formula, symmetry, theory, result
Zr3MgN4, I4/mmm, PBEsol, DOS within ~0.2 eV of E_F 0.219 states/eV per atom; polycrystalline shear modulus in the Voigt-Reuss-Hill approximation 173.2 GPa; Hill-averaged Young's modulus 419.9 GPa; c11 526.2 GPa; c12 113.2 GPa; c13 106.2 GPa
WReS2Se2, Cm, r2SCAN+rVV10, V/N 19 Å³/atom